Crystal; Symmetry; System; Functional; Valence band maximum below the vacuum level [eV]
BaCuBi; P-6m2; (11-20) surface, 6.9 Å film; r²SCAN+SOC; 3.23
Cd3STe2; P3m1; (11-20)-oriented surface, 6.6 Å film; PBEsol; 5.45
TaRb3Se2Po2; Fmm2; (110)-oriented surface, 17.0 Å film; PBEsol; 4.76
TiS2I2; -; Hf_Ti in a sheet, 1 in 8; r²SCAN+D3(BJ); 6.10
scheelite-type VScO4; -; (101)-oriented surface, 8.8 Å film; r2SCAN; 6.75
Hg2MgSe3; Imm2; (100)-oriented surface, 10.8 Å film; r2SCAN; 5.84
CdCu2GeS3Se; Cm; (010)-oriented surface, 11.7 Å film; r²SCAN+rVV10; 5.65
AgK4Cl5; I4; (100)-oriented surface, 19.1 Å film; N12-SX; 5.92